Computed values

Calculations on H in an interstitial position in GaAs with DD-RSH-CAM yield a distance from the H atom to its nearest neighbour, As (charge +1) of 1.50 Å and a distance from the H atom to its nearest neighbour, Ga (charge -1) of 1.69 Å. Calculations on interstitial H in zinc-blende AlAs in F-43m with DFT-HSE06 yield a distance from the H atom to its nearest neighbour, As (charge +1) of 1.52 Å. With DFT-HSE06, we obtain for H substituting for Se in As<sub>2</sub>Se<sub>3</sub> in No. 12 (Wyckoff position 4i, 3-fold coordinated by As, average bond length 2.64 Å) a distance from the H atom to its nearest neighbour, As (charge +1) of 1.55 Å, a displacement of the H atom from the lattice site (charge +1) of 1.01 Å, a distance from the H atom to its nearest neighbour, As (charge -1) of 1.54 Å and a displacement of the H atom from the lattice site (charge -1) of 1.09 Å.